{"compound": "Hf2S3Se", "space_group": "Pm", "system": "-2.25% biaxial strain in the (100) plane", "method": "r2SCAN+D3(BJ)", "remark": "without LO-TO splitting", "highest optical phonon frequency at Γ [1/cm]": 337}
{"compound": "F6NiSn", "space_group": "R-3", "system": "at 2.5 GPa", "method": "DFT-HSE06", "remark": "without LO-TO splitting", "highest optical phonon frequency at Γ [1/cm]": 632}
{"compound": "Cd2HgSe4Zn", "space_group": "Amm2", "method": "Stillinger-Weber (force field)", "remark": "without LO-TO splitting", "highest optical phonon frequency at Γ [1/cm]": 302}
{"compound": "Co2Ge2Ni", "space_group": "R3m", "system": "at 4 GPa", "method": "MACE-MPA-0 (machine-learned potential)", "remark": "without LO-TO splitting", "highest optical phonon frequency at Γ [1/cm]": 266}
{"compound": "As2Ba2Cd2O", "space_group": "I4/mmm", "method": "MACE-MPA-0 (machine-learned potential)", "remark": "without LO-TO splitting", "highest optical phonon frequency at Γ [1/cm]": 325}
{"compound": "AgCl6CsSn", "space_group": "P312", "method": "DFT-r2SCAN", "remark": "without LO-TO splitting", "highest optical phonon frequency at Γ [1/cm]": 296}
{"compound": "Ag2Ga2STe3", "space_group": "C2", "system": "at 1.5 GPa", "method": "DFT-r2SCAN", "remark": "without LO-TO splitting", "highest optical phonon frequency at Γ [1/cm]": 327}
{"compound": "stannite silver zinc tin sulfide", "system": "+1% biaxial strain in the (110) plane, other dimensions held", "method": "DFT-r2SCAN", "remark": "without LO-TO splitting", "highest optical phonon frequency at Γ [1/cm]": 331}